compound, space group, method, remark, enthalpy of mixing ΔH_mix from the P-3m1 end members Ca3SeTe2 and Ba3SeTe2 [meV atom⁻¹]
monoclinic Ba2Ca7Se3Te6, Cm, r2SCAN+D4, doubtful: it includes the strain energy of another functional's geometry, 39.18
trigonal Ba8CaSe3Te6, P31m, r2SCAN0, doubtful: it includes the strain energy of another functional's geometry, 18.67